Simulation summary

two-Si-coordinated N dangling bond with extra F near the interface of Si3N4 and the polar faces of Al0.25Ga0.75N, N-face (000-1) Al0.25Ga0.75N/a-Si3N4 interface 2, 4.6 Å into the Si3N4
functional: TASK
remark: one site in one model; a lower structure may be missing; the passivant doesn't stay bonded at the defect; the defect moves or rebonds away from this site; the same calculation in HSE06 missed its lab check
-1/-2 trap level above the Al0.25Ga0.75N valence band edge: 2.51 eV

O_i near the SiO2/Al0.25Ga0.75N interfaces (polar faces of Al0.25Ga0.75N), 5.1 Å into the Al0.25Ga0.75N from interface 2, the N face, (000-1), of Al0.25Ga0.75N against SiO2, bonded to 2 Al + 2 Ga at charge +2, bonded to 3 Al at charge -2
functional: HSE06 hybrid DFT
remark: one site in one model; includes a wider rearrangement of the stack; the defect moves or rebonds away from this site; this method missed its lab check
+2/+1 trap level above the Al0.25Ga0.75N valence band edge: 1.14 eV
depth of the (+2/+1) level below the Al0.25Ga0.75N conduction band minimum: 2.57 eV
trap energy E_T − E_V for the +2/+1 transition, with respect to the a-SiO2 valence band: 2.09 eV
E_CBM(a-SiO2) − ε(+2/+1): 5.38 eV
+1/0 trap level above the Al0.25Ga0.75N valence band edge: 1.60 eV
depth of the (+1/0) level below the Al0.25Ga0.75N conduction band minimum: 2.12 eV

substitutional N on the O site near the interface of Al2O3 on Al0.25Ga0.75N(0001), amorphous Al2O3 on Al0.25Ga0.75N(000-1) (N face), interface no. 2, 2.9 Å from the interface into the Al2O3, site with 3 Al nearest neighbours
functional: r2SCAN meta-GGA
remark: one site in one model; one charge is only metastable; includes a wider rearrangement of the stack; not converged with the cell's size; its depth differs with its charge; the same calculation in HSE06 missed its lab check
+3/+2 trap level above the Al0.25Ga0.75N valence band edge: -0.12 eV